## germanium monosulfide (GeS), 2D form
DFT-LDA results
computed VBM–CBM gap: 1.2 eV

## rhombohedral Cs₄HfGeCl₁₂ (space group R-3m, #166)
HSE results
computed VBM–CBM gap: 4.0 eV

## rhombohedral PbMgSeTe (space group R3m, #160)
GW (G₀W₀@PBE) results
computed VBM–CBM gap: 0.9 eV

## orthorhombic CdSn₃O₄ (space group Pmm2, #25)
DFT-LDA results
computed VBM–CBM gap: 0.0 eV